Simulation summary

Q: What does DFT (PBEsol) give for Mo$_{2}$IrRh (P4/mmm, No. 123) (under biaxial strain of +2.4% in the (001) plane, other dimensions fixed)?
A: The density of states within about 0.2 eV of the Fermi energy is 0.545 states/eV per atom, the Fermi-surface average of v$_{F}$ is 6.596 10⁵ m/s, the E$_{strain}$ is 35.07 meV per atom and the ⟨σ$_{∥}$⟩ (tension positive) is 15.49 GPa.

Q: What does DFT (PBEsol) give for V$_{2}$MoO$_{8}$ (Cmm2, No. 35) (uniaxial strain ∥ [010]: -0.75%) (remark: doubtful)?
A: The average ε$_{∞}$ is 6.357 and the directionally averaged long-wavelength refractive index is 2.521.

Q: What does DFT (PBEsol) give for NbVMo$_{2}$ (P4/mmm, No. 123)?
A: The lowest ω$_{opt}$(Γ) (< 0 if imaginary) is 192.8 1/cm, the ρ$_{ab}$ (phonon-limited, 300 K) is 4.865 μΩ cm, the ρ$_{c}$ (phonon-limited, 300 K) is 4.902 μΩ cm, the λ$_{e}$-ph is 0.294 and the conduction-electron mean free path at 300 K is 13.44 nm.

Q: What does bond-order (force field) give for Cd5Se3Te2 (R3m) (+1.5% uniaxial strain along [0001])?
A: The E$_{strain}$ is 1.255 meV per atom and the σ (uniaxial, tension positive) is 0.862 GPa.